Simulation summary

ordered CdSnAs0.5P1.5 (space group C2), In_{Cd}, 1 in 8 by r2SCAN+rVV10 (remark: doubtful: it includes the strain energy of another functional's geometry) → energy of substitution 0.48 eV
zincblende zinc sulfide (space group F-43m), Se_{S}, 1 in 16 by LDA → energy of substitution 0.67 eV
SiCO4 (space group C2221), Al_{C}, 1 in 4 by vdW-DF-cx (remark: doubtful: it includes the strain energy of another functional's geometry) → energy of substitution -2.72 eV
cubic ReO3 (space group Pm-3m), N substituting for O, 1 in 24 by PBE (remark: doubtful: it includes the strain energy of another functional's geometry) → energy of substitution 2.74 eV
rocksalt germanium carbide (space group Fm-3m), B_{C}, 1 in 16 by r2SCAN → energy of substitution -0.11 eV
AlMo2WN4 (space group P1), S_{N} (next to 1 Mo and 2 W), 1 in 12 by PBE → energy of substitution -1.15 eV
vanadium disilicide (space group P3112), As_{Si}, 1 in 18 by MACE-MPA-0 (machine-learned potential) → energy of substitution 0.83 eV
C15 Mo2Zr (space group Fd-3m), Ta_{Zr}, 1 in 8 by revTPSS (remark: doubtful: it includes the strain energy of another functional's geometry) → energy of substitution 0.55 eV
ordered Ge0.1Si0.9 (space group Cm), Ga_{Si} (site 6 of 9), 1 in 27 by r2SCAN (remark: doubtful: it includes the strain energy of another functional's geometry) → energy of substitution 0.66 eV
ZnCd3O4 (space group P-43m), In substituting for Zn, 1 in 4 by PBE+D3(BJ) (remark: doubtful) → energy of substitution -0.44 eV
calcium indate (space group I41/amd), La_{Ca}, 1 in 4 by PBEsol+D3(BJ) (remark: doubtful: it includes the strain energy of another functional's geometry) → energy of substitution 0.12 eV
NbCuO3 (space group R-3c), Mo_{Nb}, 1 in 8 by PBEsol → energy of substitution 2.69 eV